(11-20) Sr3Ni3Ga4 surface [#160], film thickness 10.3 Å
functional: DFT (PBEsol)
calculated VBM–CBM gap: 0.00 eV

Mg2YNi, thin film exposing the (001) face, thickness ≈ 12 Å, indices referred to the ordered cell
functional: v2-sregTM
calculated VBM–CBM gap: 0.00 eV

osmium ditelluride, thin film exposing the (010) face, thickness ~13 Å, Se replacing the outermost Te atoms
functional: optB88-vdW
calculated VBM–CBM gap: 0.24 eV

(100) Zn4O3S surface [#121], film thickness 9.6 Å
functional: HSE06 hybrid DFT
calculated VBM–CBM gap: 1.13 eV

(110) tetragonal sodium tetrahydroborate surface [#137], film thickness 9.0 Å
functional: TPSS
calculated VBM–CBM gap: 6.52 eV

GaLuO3 [#63]
functional: HSE06 hybrid DFT
calculated VBM–CBM gap: 5.12 eV

(100) GeSc2Te4 surface [#119], film thickness 8.7 Å
functional: HSEsol
calculated VBM–CBM gap: 1.13 eV

LuSeH [#187]
functional: DSH
calculated VBM–CBM gap: 2.41 eV